* In₂AlAsSb₂ (space group P3m1, #156), +0.8% biaxial strain in the (0001) plane: PBE strain energy 1.116 meV per atom, direction-averaged in-plane stress σ_ip (positive for tension) 0.695 GPa
* alpha-WO₃ (space group P4/ncc, #130), +3% uniaxial strain along [110], other dimensions held: PBEsol strain energy 12.26 meV per atom, uniaxial stress (+ tensile, − compressive) 9.852 GPa
* GaPO4 (space group I-4), +2.4% uniaxial strain along [110]: MACE-MPA-0 (machine-learned potential) strain energy 1.031 meV per atom, uniaxial stress (+ tensile, − compressive) 0.875 GPa
* 8H-ZnS, -1.6% biaxial strain in the (0001) plane: Stillinger-Weber (force field) strain energy 3.909 meV per atom, direction-averaged in-plane stress σ_ip (positive for tension) -2.232 GPa
* ordered Hf₁.₅Zr₁.₅O (space group C2, #5), +2% biaxial strain in the (001) plane: SevenNet-l3i5 (machine-learned potential) strain energy 7.569 meV per atom, direction-averaged in-plane stress σ_ip (positive for tension) 3.281 GPa
* Pb2SnS2Te (space group Immm), -4.5% biaxial strain in the (001) plane, other dimensions held: PBE strain energy 45.43 meV per atom, direction-averaged in-plane stress σ_ip (positive for tension) -6.117 GPa
* Ga3Al2As4Sb (space group R3m), +0.8% biaxial strain in the (0001) plane: PET-MAD-S 1.6 (machine-learned potential) strain energy 1.267 meV per atom, direction-averaged in-plane stress σ_ip (positive for tension) 1.054 GPa
* ordered Hf₀.₂₅Ti₀.₇₅O₂ (space group Immm, #71), +1.5% uniaxial strain along [010], other dimensions held: PET-OMAD-S (machine-learned potential) strain energy 3.154 meV per atom, uniaxial stress (+ tensile, − compressive) 6.145 GPa
* InGaSe2 (space group I222), +3.6% biaxial strain in the (001) plane, other dimensions held: PBEsol strain energy 14.34 meV per atom, direction-averaged in-plane stress σ_ip (positive for tension) 2.582 GPa
* Zr₂Ti₂VN₅ (space group R-3m, #166), +1.6% biaxial strain in the (0001) plane, other dimensions held: SevenNet-0 (machine-learned potential) strain energy 8.336 meV per atom, direction-averaged in-plane stress σ_ip (positive for tension) 7.801 GPa
* Sr₂MgWO₆ (space group Fm-3m, #225), +3.6% biaxial strain in the (001) plane: AM05 strain energy 23.83 meV per atom, direction-averaged in-plane stress σ_ip (positive for tension) 8.253 GPa
* KNbO3 (space group Pm-3m), +2.25% biaxial strain in the (001) plane, other dimensions held: AM05 strain energy 16.80 meV per atom, direction-averaged in-plane stress σ_ip (positive for tension) 9.494 GPa